Q: What does HSEsol+SOC give for Y2Ni2Te in P-6m2?
A: The average volume per atom is 21.5 Å^3/atom.